antipolar orthorhombic Pbca ZrO2 with a strontium cation fraction of 3.12% and a compensating oxygen-vacancy concentration of 1.56% of O sites, epitaxial constraint: polar phase (001), biaxial strain +2%, orientation of lowest energy for this phase, 1 SQS, Zr31SrO63 / DFT-r2SCAN (remark: not checked against measurements) / energy relative to the polar o-phase (Pca2_1) film: -19.3 meV per formula unit
beta-Si3N4 [P63/m], Cr on Si's site / DD-RSH-CAM (remark: this method missed its lab check on levels) / FWHM at 300 K of the luminescence from electron capture by a centre of charge 0: 0.81 eV
dissociative ionization of gaseous SbO(OH)2 to SbO(OH)⁺ + OH + 2e⁻ by electron impact / CCSD(T)//ωB97X-D3(BJ) (remark: not checked against measurements) / 0 K thermochemical threshold energy: 11.67 eV
aqueous protolytic equilibrium [Mn(C3H4N2)(H2O)5]²⁺ ⇄ [Mn(C3H4N2)(OH)(H2O)4]⁺ + H⁺, ligand, in any protonation state: pyrazole / LC-ωPBE-D3(BJ)/SMD//B3LYP-D4 with no outer waters and a literature proton hydration energy (remark: the same calculation in ωB97M-V/SMD missed its lab check; the method's mean absolute error on like measurements is 4.1 log units) / acid ionization constant (pK_a) at 25 °C: 11.9
a shorted capacitor of polar (Pca21) Hf0.5Zr0.5O2 (001) between Mo(110) electrodes, 8 cation planes thick, ordered alloy, bcc Mo strained to fit the film, abrupt single-domain model, polarization counted from cubic fluorite, with 1/2 O removed and 1/2 N added for each outermost cation at its top interface, polarized away from the top interface / r2SCAN+rVV10 (remark: not checked against measurements) / ratio of the out-of-plane polarization in the middle of the film to that of the bulk: 100 %
interstitial Y in a-SiCN:H with 39 at.% H, EF = (E_VBM + E_CBM)/2 / r2SCAN+rVV10 on r2SCAN geometries (remark: not checked against measurements; the glass is a bond-switching model) / energetically favored charge state: 1 e
SnCl2⁻ + H dissociation channel of electron attachment to an isolated SnHCl2 molecule / ωB97M-V//ωB97X-D3(BJ) (remark: not checked against measurements) / 0 K thermochemical threshold energy: -0.55 eV
Ta_3 cluster on monolayer WSe2, most stable structure located, not reacted with the substrate / r2SCAN+rVV10 (remark: this method missed its lab check; rests on an intact structure that is metastable against reacting with the surface) / Eb/n relative to isolated adatoms (positive = attractive): 2.25 eV / dissociation energy for loss of one atom as an isolated adatom: 4.25 eV